formula & symmetry & system & theory & remark & energy of the true interstitial relative to the lowest-energy configuration, in which it occupies a host site [eV] \\
\hline
HfB$_2$ & P6/mmm, no. 191 & tungsten interstitial migration & optB86b-vdW on r2SCAN geometries & not checked against measurements & 0.71 \\